Sr3MgIrO6 in R-3c, (01-12) surface, ending in half a plane of O over half a plane of O and SrMg and, on the other side, ending in half a plane of O over half a plane of O, Sr, O, Ir, O, Sr, O, O and SrMg / r2SCAN / mean surface energy γ 1.26 J/m2 / directionally averaged mean tensile surface stress f 0.5 N/m
TiBO3 in C2/c, (10-1) slab, O-terminated, with TiBO beneath, from the bulk band edges / HSE06 / IP 5.56 eV